{"formula": "cubic Hf3Sb", "sg": "Pm-3n", "xc": "OFR2", "computed band gap [eV]": 0.0}